First-principles data

At the LAK with a full core hole on r²SCAN geometries level, an O atom (neighbours Ga at 1.85 Å (which has 4 O), Zn at 1.94 Å (5 O), In at 2.13 Å (6 O)) in low-density amorphous InGaZnO<sub>4</sub> (5.53 g/cm³) (quenched, defect-free, sample ID 1, 1 eV broadening applied, energy calibrant: measured ZnO peak) (remark: such values missed their lab check; a learned potential made the glass) shows an onset of the O K-edge absorption (where the cross-section reaches 0.25 Mb) of 531.71 eV, a centroid of the O K-edge absorption (over 528 to 548 eV) of 538.27 eV, a peak energy of the O K-edge absorption (1st of 2 peaks) of 534.4 eV and a peak energy of the O K-edge absorption (2nd of 2 peaks) of 537.7 eV.